Calculated properties

* β-Si3N4(0001) with 6.0 NH2 and 6.0 NH per nm², then modified (NH2 replaced by Br: 0.7 per nm²), recoil ejection of SiBr from the surface, kick along the outward normal to the group SiBr as a whole, which has 3 Si-N bonds to the surface and whose Si lies 2.30 Å below the highest atom, 1.50 nm² cell at 0 K, one trajectory after a recoil of 64.16 eV, the departing fragment being the kicked atoms with any ligands that hung on them, less any that have broken away: r2SCAN molecular dynamics KE_⊥ of the departing fragment at 36.67 fs 45.24 eV, KE_⊥ of the departing fragment at 41.91 fs 43.54 eV, KE_⊥ of the departing fragment at 87.02 fs 1.03 eV, KE_⊥ of the departing fragment at 105.52 fs 0.94 eV
* initially clean Cu(111) with 9.1 H atoms added per nm², recoil ejection of CuH from the surface, kick along the outward normal to the group CuH as a whole with ligands that it shared with its neighbours, which has 9 Cu-Cu, 1 Cu-H and 2 H-Cu bonds to the surface and whose Cu lies 0.93 Å below the highest atom, 0.66 nm² cell at 0 K, one trajectory after a recoil of 5.359 eV, the departing fragment being the kicked atoms with any ligands that hung on them, less any that have broken away: r2SCAN molecular dynamics KE_⊥ of the departing fragment at 13.99 fs 4.89 eV, KE_⊥ of the departing fragment at 27.11 fs 4.58 eV, KE_⊥ of the departing fragment at 40.23 fs 3.94 eV, KE_⊥ of the departing fragment at 55.63 fs 2.90 eV, KE_⊥ of the departing fragment at 75.43 fs 1.89 eV, KE_⊥ of the departing fragment at 99.63 fs 0.96 eV
* initially bare monoclinic HfO2(-111), then modified (O replaced by 2 Cl: 3.1 per nm²), recoil ejection of Hf from the surface, kick along the outward normal to the Hf atom, which has 5 Hf-O and 1 Hf-Cl bonds to the surface and lies 2.63 Å below the highest atom, 1.31 nm² cell at 0 K, one trajectory after a recoil of 22.56 eV, the departing fragment being the kicked atoms with any ligands that hung on them, less any that have broken away: r2SCAN molecular dynamics (remark: may be off, as the trajectory didn't conserve energy well) KE_⊥ of the departing fragment at 456.04 fs 0.56 eV
* AlN(0001), with NH2 on three in four of the top Al atoms and NH3 on the rest, then modified (NH2 replaced by F: 1.0 per nm²), recoil ejection of AlF from the surface, kick along the outward normal to the group AlF as a whole, which has 3 Al-N bonds to the surface and whose Al lies 2.52 Å below the highest atom, 1.00 nm² cell at 0 K, one trajectory after a recoil of 15.69 eV, the departing fragment being the kicked atoms with any ligands that hung on them, less any that have broken away: r2SCAN molecular dynamics (remark: may be off, as the trajectory didn't conserve energy well) KE_⊥ of the departing fragment at 90.61 fs 0.59 eV, KE_⊥ of the departing fragment at 175.72 fs 0.11 eV, KE_⊥ of the departing fragment at 211.72 fs 1.08 eV, KE_⊥ of the departing fragment at 236.56 fs 0.61 eV, KE_⊥ of the departing fragment at 265.68 fs 0.54 eV
* initially clean Al(111) with 29.0 H atoms added per nm², recoil ejection of Al from the surface, kick along the outward normal to the Al atom, which has 6 Al-H and 1 Al-Al bonds to the surface and lies 1.93 Å below the highest atom, 0.83 nm² cell at 0 K, one trajectory after a recoil of 6.317 eV, the departing fragment being the kicked atoms with any ligands that hung on them, less any that have broken away: r2SCAN molecular dynamics KE_⊥ of the departing fragment at 8.21 fs 5.19 eV, KE_⊥ of the departing fragment at 17.69 fs 3.94 eV, KE_⊥ of the departing fragment at 27.1 fs 3.39 eV, KE_⊥ of the departing fragment at 37.51 fs 2.83 eV, KE_⊥ of the departing fragment at 48.7 fs 1.88 eV, KE_⊥ of the departing fragment at 65.25 fs 0.90 eV